Simulation summary

Crystal  Symmetry  Case  Theory  Average volume per atom [Å³ per atom]
SnPb$_{4}$S$_{3}$Te$_{2}$  I4mm, no. 107  +1.5% biaxial strain in the (001) plane  SevenNet-l3i5 (machine-learned potential)  31.0